At the collision-limit rate theory on PBE0-D3(BJ)//ωB97X-D3(BJ) level, the reaction of InCl3 with H2O2 to form In(OOH)Cl2 and HCl in the gas phase (remark: the same calculation in ωB97M-V missed its lab check on rates; no saddle was found, and the real rate may be far lower) shows an upper bound on log10 k_HPL at 100 °C (k in cm³/molecule/s) of -21.7, an upper bound on log10 k_HPL at 200 °C (k in cm³/molecule/s) of -19.1, an upper bound on log10 k_HPL at 300 °C (k in cm³/molecule/s) of -17.4 and an upper bound on log10 k_HPL at 400 °C (k in cm³/molecule/s) of -16.1.